First-principles data

With HSE06, we obtain for the lithium aluminum selenide(010) surface [Pna2₁] (d_slab = 12.4 Å) a specific surface energy of 0.5 J/m².

Calculations on the MgHfAs₂(101̄0) surface [R3̄m] (d_slab = 5.5 Å) with PET-OMat-S (machine-learned potential) yield a specific surface energy of 0.9 J/m².

Calculations on the wolframite-type scandium niobate(010) surface (d_slab = 5.7 Å) with r2SCAN (remark: doubtful: the cells may differ in a second way, such as a distortion that only some of them made, so their differences needn't come from the stated change) yield a specific surface energy of 0.9 J/m².

With r2SCAN-L, we obtain for the Hg₂Zn₂STe₃(010) surface [Cm] (d_slab = 10.8 Å) (remark: doubtful: it includes the strain energy of another functional's geometry) a specific surface energy of 0.2 J/m².

Calculations on the (10-10) surface of Fr2HCl [R-3m] (8.2 Å film) with GAM (remark: doubtful: it includes the strain energy of another functional's geometry) yield a specific surface energy of 0.2 J/m².

Calculations on the NbRuP(010) surface [Pnma] (d_slab = 7.4 Å) with HSE06 (remark: doubtful: it includes the strain energy of another functional's geometry) yield a specific surface energy of 2.9 J/m².

Calculations on the (10-10) surface of Ti2Mn3Si [P63/mmc] (8.2 Å film) with PET-OMat-S (machine-learned potential) yield a specific surface energy of 2.6 J/m².

Calculations on the (110) surface of Mg3ScNi4 [P4/mmm] (6.5 Å film) with GAM (remark: doubtful: it includes the strain energy of another functional's geometry) yield a specific surface energy of 1.5 J/m².

With PBEsol, we obtain for the InGa₃AsSb₃(010) surface [Cm] (d_slab = 11.0 Å) a specific surface energy of 0.4 J/m².

Calculations on the Cu₂FeAlO₄(112̄0) surface [P3̄m1] (d_slab = 7.0 Å) with rigid-ion Morse (force field) yield a specific surface energy of 1.7 J/m².

With PET-MAD-S 1.6 (machine-learned potential), we obtain for the (001) surface of SrAuSn2 [Cmcm] (7.0 Å film) a specific surface energy of 0.6 J/m².

Calculations on the Y₃Ni₂AuIn₃(101̄0) surface [P6̄2m] (d_slab = 19.5 Å) with vdW-DF2 (remark: doubtful: it includes the strain energy of another functional's geometry) yield a specific surface energy of 0.9 J/m².

Calculations on the (110) surface of VRuRhZn [F-43m] (4.2 Å film) with HISS+SOC (remark: doubtful: it includes the strain energy of another functional's geometry) yield a specific surface energy of 2.6 J/m².

Calculations on the MgAuIn(110) surface [F4̄3m] (d_slab = 9.1 Å) with PBEsol yield a specific surface energy of 0.9 J/m².

With r2SCAN, we obtain for the (001) surface of Y2SiS [I41/amd] (11.3 Å film) a specific surface energy of 0.8 J/m².

With r2SCAN, we obtain for the calcium metatantalate(010) surface [C2/m] (d_slab = 5.7 Å) a specific surface energy of 1.1 J/m².